DFT results

[GGA-PBE] C54 NbSi2 (Fddd): N(E) within ~0.2 eV of EF = 0.323 states/eV per atom
[revPBE] ZrVSe4, nanosheet, +2.4% biaxial strain in its plane: N(E) within ~0.2 eV of EF = 0.639 states/eV per atom, spin polarisation in the vicinity of the Fermi level = 85.85 %, largest atomic spin magnetic moment = 1.533 μB, E(ε) − E(0) = 10.23 meV/atom, avg. in-plane σ2D (tension > 0) = 1.566 N/m
[PW91] NiTa3Si4 (#6): N(E) within ~0.2 eV of EF = 0.435 states/eV per atom
[GGA-PBE] Cu2ZnSiO4 (P-3m1): N(E) within ~0.2 eV of EF = 0.328 states/eV per atom, spin polarisation in the vicinity of the Fermi level = -26.01 %, largest atomic spin magnetic moment = 0.109 μB
[GGA-PBEsol] TcWO6 (#123), on the lattice of ReTcO6: N(E) within ~0.2 eV of EF = 0.184 states/eV per atom
[DFT-LDA] VTeSe, nanosheet: N(E) within ~0.2 eV of EF = 0.685 states/eV per atom, spin polarisation in the vicinity of the Fermi level = -0.96 %, largest atomic spin magnetic moment = 0.649 μB
[optB88-vdW] TiCa3CAs2 (#187), at 4 GPa (remark: not the ground state): N(E) within ~0.2 eV of EF = 0.569 states/eV per atom, spin polarisation in the vicinity of the Fermi level = 1.62 %, largest atomic spin magnetic moment = 0.647 μB
[DFT-LDA] Ta3Hf2C5 (#12), -1% uniaxial strain along [010]: N(E) within ~0.2 eV of EF = 0.271 states/eV per atom
[WC] MgPd (#123): N(E) within ~0.2 eV of EF = 0.312 states/eV per atom, energy relative to the CsCl-type phase = -5.18 meV/atom
[GGA-PBE] Ni2Pd2SiGe3 (#6), +3.6% biaxial strain in the (001) plane, other dimensions held: N(E) within ~0.2 eV of EF = 0.337 states/eV per atom, E(ε) − E(0) = 31.80 meV/atom, ⟨σ∥⟩ (tension positive) = 8.762 GPa
[rSCAN] Cr2WTaP4 (#38), at 9 GPa: N(E) within ~0.2 eV of EF = 0.372 states/eV per atom
[r²SCAN] NbAl (#123): N(E) within ~0.2 eV of EF = 0.516 states/eV per atom, Fermi-surface average of vF = 5.563 10⁵ m/s
[r²SCAN] VPBr (#187), on the lattice of TaPBr: N(E) within ~0.2 eV of EF = 0.737 states/eV per atom
[GGA-PBE] Co2Pd4Si3 (#38), spins ferromagnetic: N(E) within ~0.2 eV of EF = 0.605 states/eV per atom, spin polarisation in the vicinity of the Fermi level = -24.85 %, largest atomic spin magnetic moment = 0.441 μB
[r2SCAN+rVV10] WZrSe2S2 (#156) (remark: doubtful): N(E) within ~0.2 eV of EF = 0.170 states/eV per atom
[LDA (VWN)] NiAs-type molybdenum mononitride (#194): N(E) within ~0.2 eV of EF = 0.483 states/eV per atom, Fermi-surface average of vF = 6.885 10⁵ m/s